DFT results

Compound, Space group, Method, Largest shear thickness coupling k2 [%], Largest clamped film e31f [C/m²], Largest harvesting figure [GPa]
MgSnN2, "I-42d, tetragonal", r2SCAN meta-GGA, 4.0, 0.64, 4.6